Calculated properties

ordered Si0.5Ge0.5 [Imm2], -0.75% biaxial strain in the (100) plane
functional: GFN1-xTB (tight binding)
calculated band gap: 0.23 eV
observed: Si0.5Ge0.5 (alloy, amorphous): optical gap = 1.43 eV (film, hydrogenated a-Si,Ge:H, about 50 at.% Ge, magnetron sputtered, Tauc plot)

LuAP [R-3c], on the lattice of ScAlO3
functional: DFT (r2SCAN)
calculated smallest direct gap: 6.427 eV

ordered In0.5Ga0.5As0.5P0.5 [Pmm2]
functional: DFT-PBE
energy of formation: -0.28 eV/atom

potassium trisulfide [Cmc2_1], -3% biaxial strain in the (001) plane
functional: DFT-PBEsol
remark: doubtful
static permittivity: 7.8

Li2MnV3O8 (lithium manganese vanadium oxide) [P6_3mc], +1.5% shear strain between [1-100] and [0001]
functional: DFT-PBE
largest spin moment on one atom: 3.626 μB
energy relative to the unstrained cell: 0.155 meV/atom
shear stress: 0.248 GPa

MoRu2Al [Fm-3m], at 6 GPa
functional: r²SCAN+rVV10
calculated band gap: 0.00 eV

Ti3Hf2Nb3Si8 (titanium hafnium niobium silicide) [Pmm2]
functional: DFT-PBEsol
density of states within about 0.4 eV of the Fermi level: 0.575 states/eV per atom

RuCo2NiSi8 (ruthenium cobalt nickel silicide) [P4/mmm], at 6 GPa
functional: DFT-PBEsol
volume: 12.8 Å³/atom

wurtzite indium(III) antimonide, started as wurtzite
functional: DFT-PBE
bulk modulus: 37 GPa
observed: InSb (zincblende, F-43m): bulk modulus = 47 GPa

GaAlPSb [R3m]
functional: PET-OMat-S (machine-learned potential)
volume: 25.1 Å³/atom

BaFe2Se3 (barium iron selenide) [Cmcm]
functional: DFT-PBEsol
energy of formation: -0.76 eV/atom

B2SbAs [P-4m2]
functional: DFT-PBE
volume: 16.0 Å³/atom

ZrTiO4 [I-4m2], +0.8% biaxial strain in the (001) plane
functional: DFT-PBE
strain normal to the (001) plane: -1.029 %

InGa5N6 (indium gallium nitride) [Cm], +3% uniaxial strain along [100]
functional: PBE0@PBE
calculated band gap: 2.90 eV

GeBiSb3Te7 [P3m1]
functional: DFT (LDA)
calculated smallest direct gap: 0.149 eV

alpha-quartz-type carbon dioxide, at 2.5 GPa
functional: HSE06@PBE
calculated band gap: 8.60 eV